When a Ga atom (with a share of the trapped electrons; neighbours O at 1.86, 1.91 and 1.91 Å; nearest metal Zn at 2.49 Å; 1.87 Å from the defect) at an O vacancy (charge 0; the missing O was bonded to 1 Ga and 2 Zn; nearest metals Zn at 1.7 Å, Ga at 1.9 Å, Zn at 2.5 Å, Zn at 3.3 Å and Ga at 3.8 Å) in amorphous InGaZnO4 of low density (5.53 g/cm³) is calculated with HSE06 ΔSCF on r2SCAN geometries (remark: not checked against measurements; a learned potential made the glass; it may ionize in a larger cell), the Ga 2p binding energy relative to the average for gallium in the defect-free film is -1.35 eV.
We ran PBEsol ΔSCF on r2SCAN geometries on the H–N complex ($\mathrm{H_{i}}$–$\mathrm{N_{O}}$) in beta-gallium sesquioxide [C2/m, no. 12] (charge 0, on the O site with 3 Ga at 1.84 to 1.94 Å, atom: Ga with 3 O at 1.83 to 1.89 Å and 1 N at 1.88 Å, 1.9 Å from the defect) (remark: such values missed their lab check, which had only other elements) and found that its gallium 2p core-electron binding energy minus its value at the same site in the defect-free lattice is -0.18 eV and its Ga 2p core-level shift with respect to the site-averaged pristine bulk value is -0.11 eV.